Computed values

With r²SCAN+D3(BJ), we obtain for LuNbSe4 (#187) (+1% biaxial strain in the (0001) plane) a mean density of states in a window of roughly ±0.2 eV centred on EF of 1.105 states/eV per atom.
Calculations on CsLaAl2Ge2 (#25) with SevenNet-0 (machine-learned potential) yield a cell volume per atom of 27.3 Å^3/atom.
With PBE+rVV10L, we obtain for Ge2Si5C (#25) (+5.4% shear strain between [010] and [001]) a mean density of states in a window of roughly ±0.2 eV centred on EF of 0.059 states/eV per atom.
With PBEsol+U, we obtain for KLaTi2O6 (#38) (+2.25% shear strain between [100] and [001]) a computed minimum direct energy gap of 2.927 eV.
With LDA, we obtain for HgMnTe2 (#115) a cell volume per atom of 30.9 Å^3/atom.
With LDA, we obtain for an ultrathin sheet of BiSbSe3 (+2% uniaxial strain along a shortest lattice vector) (remark: doubtful) an IP of 5.97 eV.
Calculations on BaMnS3 (#194) (spins alternating (0001) planes) with HSE yield a computed bandgap of 0.90 eV.
With PBEsol+D3(BJ), we obtain for ordered InGa0.5Al0.5Se3 (#146) (remark: doubtful: the k-mesh, or the interpolation on it, may be too coarse) a mean density of states in a window of roughly ±0.2 eV centred on EF of 0.019 states/eV per atom.
Calculations on an ultrathin sheet of Ge2P2Te with LDA yield a lowest zone-center optical phonon frequency (negative if imaginary) of 11.97 cm⁻¹.
Calculations on Sr2FeI6 (#225) (at 2 GPa) with LDA yield a computed minimum direct energy gap of 0.365 eV.
Calculations on L12 MgAg3 (#221) with PBE+SOC (remark: doubtful: it includes the strain energy of another functional's geometry) yield an enthalpy of formation of -0.17 eV/atom.
Calculations on RuFe6 (#12) (+1.5% uniaxial strain along [010]) with LDA yield a magnetization M of 2.01 Bohr magnetons per atom.